Computed values

1. InBi in P4/nmm, Au substituting for In, 1 in 16: PBEsol DOS within ~0.4 eV of E_F 0.399 states/eV per atom
2. Si₄CGe₃ in P3m1, No. 156, B_{C}, 1 in 4: GFN1-xTB (tight binding) DOS within ~0.4 eV of E_F 0.184 states/eV per atom
3. TaNbMo2Co10Al2 in Imm2: AM05 DOS within ~0.4 eV of E_F 0.884 states/eV per atom
4. CrNi₇ in P-6m2, No. 187, Cu_{Ni} (site 1 of 3), 1 in 21: r²SCAN DOS within ~0.4 eV of E_F 1.265 states/eV per atom, DOS spin polarization near E_F -27.31 %, maximum local spin moment 2.617 μB
5. La2CoAuC in P4/mmm: TPSS DOS within ~0.4 eV of E_F 0.639 states/eV per atom
6. RhCo₃N in Pm-3m, No. 221, O_{N}, 1 in 8: PBEsol DOS within ~0.4 eV of E_F 1.217 states/eV per atom, DOS spin polarization near E_F -49.25 %, M_tot per cell 46.22 μB, maximum local spin moment 1.604 μB
7. gamma2-Mn5Al8 in R3m, Li substituting for Al (next to 7 Al and 5 Mn), 1 in 16: HSE12 DOS within ~0.4 eV of E_F 0.343 states/eV per atom, DOS spin polarization near E_F -27.63 %, M_tot per cell 34.32 μB, maximum local spin moment 3.826 μB
8. Nb₃AuN in R-3m, No. 166, In_{Au}, 1 in 7: PBEsol DOS within ~0.4 eV of E_F 0.759 states/eV per atom